CH3C(CH3)C(CH3)CH3 adsorbed on the Al/Ru termination of RuAl(110) / rev-vdW-DF2 / shortest C-Ru distance (adsorbate C, surface Ru) 2.27 Å / d_max(C-C) within the adsorbate 1.52 Å
beta-carborundum, N–H defect pair (N(C)–H(i)), 3C polytype, charge 0, C2v symmetry, local vibrational mode: the 2nd highest of 4 / r2SCAN / fractional contribution of the defect's hydrogen atom to the kinetic energy of the mode 0.94 / fractional contribution of the defect's nitrogen atom to the kinetic energy of the mode 0.04 / angular deviation from ⟨100⟩ of the motion of the hydrogen atom in the defect 2 degrees
non-crystalline In–Ga–Zn oxide with [In]:[Ga]:[Zn] = 1:4:1, O atom (bonded to 1 In and 2 Ga; 3.72 Å from the defect) at an O vacancy (charge 0; the missing O was bonded to 1 In and 3 Ga; nearest metals Ga at 1.5 Å, Ga at 2.0 Å, Ga at 2.4 Å, In at 2.5 Å and Ga at 3.2 Å) / r2SCAN (remark: such values missed their lab check; a learned potential made the glass) / NQCC C_Q for ¹⁷O -6.13 MHz / EFG tensor asymmetry 0.85
bare Ag(111) following fluorine adsorption, 4.6 × 10¹⁴ cm⁻² F added, removal of one surface atom as Ag(g), simulation cell with a 0.86 nm² cross-section parallel to the surface / rev-vdW-DF2//r2SCAN+rVV10 (remark: not checked against measurements; an upper bound) / energy cost of removal at the easiest site found, with any ligands abstracted from the surface 3.13 eV
ordered Mg0.5Zn0.5Se (No. 115), Li dopant on a Mg site (LiMg), chemically ordered alloy / r2SCAN+rVV10 with HSE06 band edges + a polaron self-interaction correction (remark: a charge may not be stable; such peaks were too low in GaN; this method missed its lab check on levels) / E_em (radiative e⁻ capture, initial charge 0) 1.87 eV
SiHMe3 adsorbed on fluorinated anatase TiO2(101), with 5.2 terminal F and 5.2 bridging F per nm², coverage 0.86 per nm², reacted: split into SiC2H6 (on F) and CH4 (unbound), 1 Si-H and 1 Si-C bonds opened and 1 C-H bond formed / RPBE-D3//r2SCAN+rVV10 (remark: not checked against measurements; electrons probably enter the slab's conduction band, so it's sensitive to the cell and method; other products may be lower) / reactive adsorption energy from the gas (negative if exothermic) -1.72 eV
cubic diamond (carbon), Mg on a lattice site (MgC), charge-neutral, N↑ − N↓ = 2 / HSE06 (partly with r2SCAN force constants) + T-matrix and Boltzmann transport (remark: the same calculation in r2SCAN missed its lab check; leaves out scattering by the defect's spin or reorientation; rough, as its spin state depends on the k-points; rough, as a distortion around the defect is nearly unstable) / lattice thermal conductivity at 300 K for a defect concentration of 1 × 10¹⁷ cm⁻³ 2530 W m⁻¹ K⁻¹ / lattice thermal conductivity (LTC) with 1 × 10^18 defects/cm^3 at T = 300 K 2150 W m⁻¹ K⁻¹ / phononic thermal conductivity at 300 K with 1 × 10¹⁹ defects per cubic centimetre 1160 W m⁻¹ K⁻¹ / lattice contribution to the thermal conductivity at 300 K with 1 × 10²⁰ defects per cm³ 313 W m⁻¹ K⁻¹
splitting of surface-bound CH3OH into surface-bound CH2OH and H on the rhodium (111) surface already carrying 1.9 ethylcyclopentadienyl ligands per square nanometer, 1.57 nm² of surface per periodic cell / r2SCAN+rVV10//rev-vdW-DF2 (remark: not checked against measurements; the slab's lower magnetic state isn't used) / Δ_rE for separately adsorbed species -0.18 eV
an extra Pt atom in organosilicate glass (SiCOH) with CH2 as a quarter of its bridges, charge 0, mean over cells / r2SCAN+rVV10 on r2SCAN geometries (remark: not checked against measurements; the glass is a bond-switching model; a lower path may be missing) / barrier to diffuse 10 Å from its lowest-energy site 2.22 eV
bare Ni(111) surface, surface Ni atom (bonded to 2 H and 9 Ni; 0.1 Å above the adsorbate-free surface's top heavy atom) beside the adsorbed product of the step H2 → H* + H* (H2 dissociates at a bond to H), surface coverage 1.20 nm⁻² / RPBE ΔSCF on r2SCAN+rVV10 geometries (remark: the product may have lower forms; about the mean of a spin-split line) / nickel 2p3/2 core-electron binding energy shift (ΔCEBE) from the same level in the substrate -0.04 eV
monolayer of WS2, one impact of a neutral 15 eV Ar atom, incident along the normal, aimed at a point 0.1 Å from the middle of the widest gap between the top atoms, on a line that passes 1.73 Å from S at the top and 1.87 Å from S at the top, slab at 0 K, at the moment of the greatest force on the projectile / r2SCAN (remark: not checked against measurements; one trajectory, not a mean) / potential energy U, with U = 0 for the slab at rest and the projectile infinitely far away 8.64 eV
α-Al2O3 (R-3c), Ga on Al's site next to interstitial H, charge 0, spin 1/2, about C3 symmetry, nucleus: O with 3 Al at 1.85 to 1.95 Å, 1 Ga at 1.93 Å and 1 H at 2.07 Å, 2.07 Å from the atom with the most spin, mean of 3 alike / r2SCAN on HSE06 geometries (remark: this charge is never the stable one) / quadrupolar coupling constant χ of oxygen-17 2.53 MHz / net unpaired spin inside the atomic Voronoi polyhedron 0.062 electrons